Formula & Symmetry & Theory & Result \\
\hline
UNiCaS3 & Cmcm & r2SCAN & electron effective mass m_e* along the c direction 2.8 m₀; electron mass parallel to the a-axis 4.7 m₀; electron effective mass along b 24 m₀ \\
V5Ba5O14 & C2/m & r2SCAN+U & effective mass m_n* for electrons 4° away from the a axis 6.2 m₀; electron effective mass along b 7.4 m₀; effective electron mass at 4° to the ab-plane normal 8.9 m₀ \\
Cs2CePmSe4 & P2/m & r2SCAN+rVV10 & electron effective mass along b 0.58 m₀; effective mass m_n* for electrons 17° away from the a axis 0.61 m₀; effective electron mass at 17° to the ab-plane normal 0.68 m₀ \\
GdZnAsO & P4/nmm & r2SCAN & in-plane (ab) electron effective mass 0.24 m₀; electron effective mass m_e* along the c direction 1.3 m₀ \\
Cd2Cu2Ba2S5 & C2/m & r2SCAN & electron effective mass along b 0.21 m₀; m_e* (20° from a*) 0.35 m₀; electron mass 20° off the c-axis 0.43 m₀ \\
NdRbO2 & R-3m & r2SCAN & in-plane (ab) electron effective mass 0.61 m₀; electron effective mass m_e* along the c direction 0.62 m₀ \\
Li3UTe4 & P2/c & r2SCAN+rVV10 & electron mass 3° off the c-axis 3.6 m₀; electron effective mass along b 17 m₀; m_e* (3° from a*) 18 m₀ \\
ordered Zr0.5Ti0.5S2 & C2/m & r2SCAN+rVV10 & electron effective mass along b 0.55 m₀; electron effective mass m_e* along the c direction 0.63 m₀; m_e* (⊥ bc) 2.1 m₀ \\